Task: estimate the LDA result for a magnesium substitutional on bismuth (site 2 of 2) in bismuth vanadium oxide (Bi$_4$V$_2$O$_{11}$) (space group P$\bar{1}$) (1 in 8).
Answer: total spin magnetic moment of the cell 1 Bohr magnetons and maximum atom-resolved spin moment 0.198 Bohr magnetons

Task: estimate the DD-r2SCANH result for a manganese substitutional on rhodium in potassium rhodium selenide (KRhSe$_2$) (space group R3m) (14.3% Mn).
Answer: total spin magnetic moment of the cell 4 Bohr magnetons and maximum atom-resolved spin moment 4.234 Bohr magnetons

Task: estimate the r2SCAN result for an arsenic substitutional on sulfur in rubidium gold mercury sulfide (RbAuHgS$_2$) (space group P$\bar{1}$) (1 in 12) (remark: doubtful).
Answer: total spin magnetic moment of the cell 1 Bohr magnetons

Task: estimate the LDA+U result for a cobalt substitutional on germanium in α-GeTe (space group R3m) (1 in 16) (remark: doubtful: the moment doesn't fit the electron count, so bands are partly filled on this k-mesh).
Answer: total spin magnetic moment of the cell 1.764 Bohr magnetons and maximum atom-resolved spin moment 1.826 Bohr magnetons

Task: estimate the PBEsol result for Ru substituting for Ta in Ta2VO6 (space group P42/mnm) (1 in 8) (remark: not the ground state).
Answer: total spin magnetic moment of the cell 9 Bohr magnetons and maximum atom-resolved spin moment 1.719 Bohr magnetons

Task: estimate the r2SCAN+D4 result for Hg substituting for Au in CsAuZnTe2 (space group Cmme) (12.5% Hg).
Answer: total spin magnetic moment of the cell 1 Bohr magnetons and maximum atom-resolved spin moment 0.186 Bohr magnetons

Task: estimate the PBEsol result for a cadmium substitutional on titanium in geikielite (MgTiO$_3$) (25% Cd).
Answer: total spin magnetic moment of the cell 2 Bohr magnetons and maximum atom-resolved spin moment 0.435 Bohr magnetons

Q: What does r2SCAN give for Se substituting for Li in ilmenite-type LiNbO3 (space group R-3) (1 in 8)?
A: The total spin magnetic moment of the cell is 1 Bohr magnetons and the maximum atom-resolved spin moment is 0.357 Bohr magnetons.